Computed values

harmonic transition-state theory on RPBE//rev-vdW-DF2 run on the reaction SiO* → O* + Si* on Ru(0001) finished: log₁₀ of the forward rate constant kf (s⁻¹) at 200 °C = 5.5, log₁₀ of the forward rate constant kf (s⁻¹) at 300 °C = 6.8, log₁₀ of the forward rate constant kf (s⁻¹) at 400 °C = 7.7, log10 of the reverse reaction rate per site in s⁻¹ at unit coverages and 300 °C = 5.1, base-10 logarithm of the reactive sticking coefficient at 300 °C = 0.0